Computed values

## titanium digermanide, (0001)-oriented slab, around 11 angstroms thick, outermost titanium swapped out for hafnium
PBEsol results
average nearest-neighbour interatomic distance: 2.670 Å
height difference Δz between the highest and lowest atoms: 9.117 Å
nearest-neighbour separation between a substitutional atom and the host film: 2.711 Å

## ScZn3InO6 (R3m), Zn-site Al (Al(Zn)) (site 3 of 3), sublattice concentration 1/9
r2SCAN+D3(BJ) results
energy of substitution: -2.65 eV

## Ti2RuPtBi2 (I-42d)
PBEsol results
cell volume per atom: 20.3 Å³ per atom

## NbRu3Ni2Al4 (Amm2)
r2SCAN results
electronic density of states near the Fermi level (within about 0.2 eV): 0.477 states/eV per atom